Computed values

crystal, symmetry, system, theory, remark, result
monoclinic As₂Se₃, C2/m, Au interstitial (Auᵢ), r2SCAN+rVV10 with HSE06 band edges, a lower state may be missing; this method missed its lab check on levels, zero phonon line (electron capture at charge 0) 0.68 eV
tetragonal PbTiO₃, -, Ru interstitial (Ruᵢ), HSE06, a lower state may be missing; this method missed its lab check on levels, zero phonon line (electron capture at charge +2) 1.74 eV; relaxation energy (electron capture at charge +2) 0.55 eV; mean phonon energy (electron capture at charge +2) 48 meV; lower bound on the Huang Rhys factor (electron capture at charge +2) 11.6; classical barrier to nonradiative capture (electron capture at charge +2) 0.64 eV; emission peak if radiative (electron capture at charge +2) 1.19 eV
monoclinic yttrium aluminum nitride (YAl₃N₄), Cm, "Pb-for-Al substitution (Pb_Al), ordered compound, not a random alloy, Wyckoff site 2a, 4 × N at d_avg = 1.96 Å", DD-RSH-CAM, a charge may not be stable; this method missed its lab check on levels, zero phonon line (hole capture at charge 0) 2.52 eV; relaxation energy (hole capture at charge 0) 0.96 eV; mean phonon energy (hole capture at charge 0) 53 meV; lower bound on the Huang Rhys factor (hole capture at charge 0) 18.0; classical barrier to nonradiative capture (hole capture at charge 0) 0.64 eV; emission peak if radiative (hole capture at charge 0) 1.57 eV